DFT results

1. monoclinic Ga₄SeS₃ [Pm, monoclinic]: PBE (remark: doubtful) electron effective mass 0.38 m0
2. tetragonal GeHfO₂S [P4/mmm, tetragonal]: r²SCAN electron effective mass 0.18 m0